{"formula": "rearranged form of bare β-Si3N4(0001)", "case": "one impact of a neutral 15 eV Ar atom, incident along the normal, aimed at a point 0.1 Å from the middle of the widest gap between the top atoms, on a line that passes 0.24 Å from N 1.7 Å below the top and 1.54 Å from Si 1.9 Å below the top, slab at 0 K, depths below the host's highest atom, negative above it", "xc": "r2SCAN molecular dynamics", "remark": "one trajectory, not a mean", "projectile depth at 84.5 fs [Å]": -0.10, "projectile depth at 98.6 fs [Å]": -0.65, "projectile depth at 112.6 fs [Å]": -1.23, "projectile depth at 127.7 fs [Å]": -1.87, "projectile depth at 141.7 fs [Å]": -2.46}
{"formula": "HfO2(-111) (monoclinic, fluorinated, 18.3 F/nm²)", "case": "one impact of a neutral 50 eV Ar atom, normal incidence, trajectory passing 1.88 Å from a F atom 1.8 Å above the top and 1.18 Å from a F atom 1.2 Å above the top, slab at 0 K, depth measured down from the host's highest atom, negative above it", "xc": "r2SCAN molecular dynamics", "remark": "one trajectory, not a mean", "projectile depth at 30.8 fs [Å]": -0.52, "projectile depth at 151.4 fs [Å]": 0.81, "projectile depth at 271.1 fs [Å]": -1.42, "projectile depth at 325.1 fs [Å]": -2.82, "projectile depth at 397.1 fs [Å]": -4.80}
{"formula": "reconstructed variant of F-bearing amorphous SiO2", "case": "one impact of a neutral 50 eV Ar atom, incident at 30° from the normal, on a line that passes 1.22 Å from F at the top and 0.88 Å from O 3.1 Å below the top, slab at 0 K, depths below the host's highest atom, negative above it", "xc": "r2SCAN molecular dynamics", "remark": "one trajectory, not a mean; a learned potential made the glass", "projectile depth at 199 fs [Å]": -1.89}
{"formula": "clean Si(100)-p(2×2) (buckled dimers) + 13.5 F/nm²", "case": "one impact of a neutral 25 eV Ne atom, perpendicular impact on a slab at 0 K, lateral offsets of 0.72 Å from F lying 1.0 Å above the uppermost host atom and 1.81 Å from Si lying 0.2 Å below it, depth positive below that atom", "xc": "r2SCAN molecular dynamics", "remark": "one trajectory, not a mean", "projectile depth at 27.4 fs [Å]": -1.03, "projectile depth at 34.4 fs [Å]": -0.76, "projectile depth at 51.6 fs [Å]": -0.51, "projectile depth at 80.6 fs [Å]": -0.55, "projectile depth at 121.5 fs [Å]": -2.07, "projectile depth at 148.1 fs [Å]": -3.22}
{"formula": "clean (110) surface of molybdenum", "case": "one impact of a neutral 75 eV Ar atom, normal incidence, aimed 0.1 Å from the center of the widest gap in the top layer, impact parameters 1.56 and 1.72 Å to two top-layer Mo atoms, slab temperature 0 K, depth measured from the topmost host atom (negative above it)", "xc": "r2SCAN molecular dynamics", "remark": "one trajectory, not a mean", "projectile depth at 22.1 fs [Å]": -0.04, "projectile depth at 26.4 fs [Å]": 0.61, "projectile depth at 30.4 fs [Å]": 1.05, "projectile depth at 68.8 fs [Å]": 0.84, "projectile depth at 163.4 fs [Å]": -0.83, "projectile depth at 225.9 fs [Å]": -2.69}